Simulation summary

Crystal  Case  Theory  Remark  Lowest resonant phonon-scattering frequency, sharp or broad, from the scattering phase shifts [THz]
4H-SiC  Ca substituting for C (CaC), 4H polytype, hexagonal (h) C site, charge +3, 1 unpaired electron, Ca relaxed off the site  r²SCAN + T-matrix  not checked against measurements; the defect's scattering is probably a little low; a charged defect's resonance can depend on the cell's size; leaves out scattering by the defect's spin or reorientation; rough, as its electronic state depends on the k-points  3.2